First-principles data

Q: What does DFT (r2SCAN) give for a substitutional zinc impurity at the nickel site (ZnNi) in delta-Al3Ni2 (1 out of 12)?
A: The N(E) within ~0.4 eV of EF is 0.239 states/eV per atom.

Task: estimate the DFT (r2SCAN) result for MoCu5 (R-3c).
Answer: N(E) within ~0.4 eV of EF 0.738 states/eV per atom

Q: What does DFT (r2SCAN) give for Ni substituting for Au (4-fold site) in InAu7Ge2 (I4/mmm) (14.3% Ni)?
A: The N(E) within ~0.4 eV of EF is 0.394 states/eV per atom.

Q: What does hybrid DFT (HSE06) give for a substitutional lutetium impurity at the hafnium site (LuHf) (4-fold site) in Hf3Si2 (P4/mbm) (1 out of 24)?
A: The N(E) within ~0.4 eV of EF is 0.516 states/eV per atom.

Task: estimate the optB88-vdW result for Zr substituting for Ti in TiCuAl5 (R3m) (1 in 4).
Answer: N(E) within ~0.4 eV of EF 0.561 states/eV per atom

Q: What does hybrid DFT (HSE06) give for HfTiZnN (Cmcm)?
A: The N(E) within ~0.4 eV of EF is 0.324 states/eV per atom.

Q: What does DFT (PBEsol) give for a substitutional zirconium impurity at the yttrium site (ZrY) in YScGa (P4/nmm) (1 out of 8)?
A: The N(E) within ~0.4 eV of EF is 1.246 states/eV per atom.

Q: What does DFT (LDA) give for a neutral titanium-on-zirconium antisite defect (TiZr) (site 2 of 2) in Zr2Ti3NbN6 (Pmm2) (48-site supercell)?
A: The N(E) within ~0.4 eV of EF is 0.414 states/eV per atom.

Task: estimate the vdW-DF3-opt1 result for a neutral indium-on-strontium antisite defect (InSr) (5-fold site) in Ba2Sr3In5Sn (P-6m2) (33-site supercell).
Answer: N(E) within ~0.4 eV of EF 0.523 states/eV per atom

Task: estimate the r2SCAN+rVV10 result for Nb14MoIn (P4/mmm).
Answer: N(E) within ~0.4 eV of EF 1.027 states/eV per atom

Task: estimate the hybrid DFT (HSE06) result for a substitutional silicon impurity at the carbon site (SiC) (site 2 of 4) in W2Mo5C7 (P-6m2) (Si doping level: 14.3%).
Answer: N(E) within ~0.4 eV of EF 0.229 states/eV per atom

Task: estimate the DFT (LDA) result for Mg3Zn5S3O2SeTe2 (Pmm2).
Answer: N(E) within ~0.4 eV of EF 0.081 states/eV per atom

Q: What does HSEsol give for a substitutional silicon impurity at the molybdenum site (SiMo) in Mo2Ga2C (P6_3/mmc) (1 out of 16)?
A: The N(E) within ~0.4 eV of EF is 0.316 states/eV per atom.

Task: estimate the hybrid DFT (HSE06) result for a substitutional hafnium impurity at the yttrium site (HfY) in YCoSi (P4/nmm) (1 out of 8).
Answer: N(E) within ~0.4 eV of EF 0.356 states/eV per atom

Task: estimate the TM result for a neutral niobium-on-tantalum antisite defect (NbTa) (site 2 of 3) in Ta6NbWC8 (Immm) (32-site supercell).
Answer: N(E) within ~0.4 eV of EF 0.343 states/eV per atom

Task: estimate the WC result for ScCo2ZnGe2 (P-3m1).
Answer: N(E) within ~0.4 eV of EF 0.664 states/eV per atom